When AgZn₈Ga₅ in I4̄, no. 82 is calculated with DFT (r2SCAN), the interband contribution to ε2 at 3 eV is 13 and the interband contribution to ε2 at 5 eV is 3.0. When Sr₃Rh₃Ga₈ in Immm, no. 71 is calculated with DFT (r2SCAN), the interband contribution to ε2 at 0.5 eV is 65, the interband contribution to ε2 at 0.75 eV is 46, the interband contribution to ε2 at 1 eV is 35, the interband contribution to ε2 at 1.25 eV is 27, the interband contribution to ε2 at 1.5 eV is 23 and the interband contribution to ε2 at 2 eV is 18. We ran DFT (r2SCAN) on La2Rh3ZnSb4 in P-4m2 and found that its interband contribution to ε2 at 0.5 eV is 35, its interband contribution to ε2 at 0.75 eV is 30, its interband contribution to ε2 at 1 eV is 22, its interband contribution to ε2 at 1.25 eV is 19, its interband contribution to ε2 at 1.5 eV is 15 and its interband contribution to ε2 at 2 eV is 14. We ran DFT (r2SCAN) on BaIrZn₂Ge in P4/mmm, no. 123 and found that its interband contribution to ε2 at 3 eV is 17 and its interband contribution to ε2 at 5 eV is 7.9.